First-principles data

With r2SCAN+rVV10, we obtain for AsAl2BN4 (Cm, #8) a direction-averaged hole mass mh (harmonic mean) of 1.039 m0.

Calculations on Mn3NiF8 (P2/m, #10) with SevenNet-l3i5 (machine-learned potential) (remark: without LO-TO splitting) yield a highest-frequency Γ mode without LO–TO splitting of 439 cm^-1.

With DFT (r2SCAN), we obtain for Sc2InN3 (Immm, #71) (remark: without LO-TO splitting) a highest-frequency Γ mode without LO–TO splitting of 560 cm^-1.

With MACE-MPA-0 (machine-learned potential), we obtain for Ag2TaNbO6 (C2) (remark: without LO-TO splitting) a highest-frequency Γ mode without LO–TO splitting of 688 cm^-1.

Calculations on Zr3VCN3 (Amm2, #38) with MACE-MPA-0 (machine-learned potential) yield a lowest q = 0 optical phonon frequency ν_opt (minus sign if imaginary) of 87.37 cm^-1.

Calculations on Co2PdPtCu4 (P4mm, #99) with EAM (force field) yield a lowest q = 0 optical phonon frequency ν_opt (minus sign if imaginary) of 52.33 cm^-1.

Calculations on indium gallium zinc oxide (R3m, #160) (ε_biax = -1% in the (0001) plane) with PET-MAD-S 1.6 (machine-learned potential) yield a mean atomic volume of 11.5 A^3/atom.

Calculations on CsNaH2 (R-3m) with DFT-PBEsol yield an E_form of -0.12 eV atom⁻¹.

With DFT-PBE, we obtain for Al2SnWO8 (Cm, #8) (applied [100]–[010] shear of +3.38%) a calculated lowest direct band-gap energy E_dir of 2.076 eV.

With DFT-PBE, we obtain for MoVSe4 (P-6m2, #187) a net magnetization of 0.15 Bohr magnetons per atom.

Calculations on an ultrathin sheet of Hf4TiSe10 (+1% in-plane biaxial strain) with DFT-PBEsol yield an electron affinity (EA) of 5.30 eV.

Calculations on Be3CdO4 (Pm, #6) with DFT-PBEsol yield a calculated bandgap energy of 1.71 eV.

With DFT-PBEsol, we obtain for MoWAl2N4 (P3m1, #156) a cell length a of 2.977 Å, a cell parameter along the c axis of 23.00 Å, a ρ of 7.333 g/cm^3, an average nearest-neighbor distance of 1.898 Å, a shortest Al–X distance (X in the first shell) of 1.839 Å and a maximum first-shell Al–neighbour separation r_max of 1.888 Å.

Calculations on Hf3ZrS8 (P-42m, #111) with DFT-PBEsol yield a ρ of 6.197 g/cm^3, an average nearest-neighbor distance of 2.504 Å, a cell length a of 6.155 Å, a cell parameter along the c axis of 6.246 Å and an average S-site bond length (2 nearest neighbors) of 2.551 Å.

Calculations on BaPbSn2O6 (Amm2, #38) with vdW-DF-C09 yield a calculated lowest direct band-gap energy E_dir of 1.104 eV.

With WC, we obtain for NbWGe2 (Pmmm, #47) (pressurized to 3 GPa) a density of states N(E) averaged over approximately EF ± 0.2 eV of 0.582 states/eV per atom and an average band velocity magnitude at EF of 6.215 10⁵ m/s.

Calculations on PbZn2PAs (P4mm) with PET-OMat-S (machine-learned potential) yield a lowest q = 0 optical phonon frequency ν_opt (minus sign if imaginary) of 37.96 cm^-1.

With optB88-vdW, we obtain for Sn3S4Se2 (P-3m1, #164) a calculated bandgap energy of 0.51 eV.

With SCAN, we obtain for an ultrathin sheet of antimony(III) sulfide (-0.5% in-plane biaxial strain) a calculated bandgap energy of 1.00 eV.

Calculations on dyscrasite (Ag3Sb) (Pmm2, #25) (ε_biax = +0.5% in the (001) plane) with DFT (r2SCAN) yield a maximum first-shell Sb–neighbour separation r_max of 3.252 Å and a lattice strain Δd/d0 of the (001) planes of -0.667 %.

Calculations on Mo2S3Se (P3m1, #156) with optB88-vdW yield a bulk modulus B of 57 GPa.

Calculations on calcite-type scandium orthoborate with PET-OMat-S (machine-learned potential) yield an elastic tensor component C44 of 68.64 GPa, an isotropic Poisson ratio (VRH) of 0.288, a speed of sound (longitudinal, polycrystalline) of 8.830 km/s, an isotropic aggregate VS of 4.819 km/s and a Debye temperature from elastic constants of 735.9 K.

Calculations on NiAs-type AuSn with DFT-PBE yield a density of states at the Fermi level of 0.329 states/eV per atom and an average band velocity magnitude at EF of 11.65 10⁵ m/s.

With DFT-PBEsol, we obtain for TaNbP2 (Pc, #7) a mean atomic volume of 15.5 A^3/atom.